r²SCAN predicts that tetragonal GaPt2TiSr [I-4m2] has an energy of formation of -0.90 eV per atom.